Calculated properties

## NbSe2ICl (space group P-1, no. 2), neutral Se vacancy (V_Se) (site 2 of 2), calculated in a cell of 30 atoms
r2SCAN+D3(BJ) results
displacement d_max of the most displaced host atom: 0.981 Å